Calculated properties

formula & symmetry & theory & calculated electronic band gap [eV] \\
\hline
Nb₂WO₆(SeO₃)₂ & C2, #5 & HSE06+D3 & 4.7 \\
thorium zirconium iridium antimonide (ThZrIr₂Sb₂) & Pmn2₁, #31 & HSE06 & 1.6 \\
thallium aluminum oxide (TlAlO₂) & R32, #155 & HSE06 & 3.4 \\
Ba₂(PO₄)I & Pbcm, #57 & evGW0 & 6.8 \\